crystal & symmetry & system & functional & result \\
\hline
Sr2MgP2 & Cmc21 & - & rev-vdW-DF2 & volume per atom 27.0 Å3/atom \\
TeSeO6 & R-3 & +2.4% uniaxial strain along [0001], other dimensions held & rev-vdW-DF2 & E(ε) − E(0) 4.776 meV per atom; longitudinal stress in uniaxial tension (+) or compression (−) 5.718 GPa \\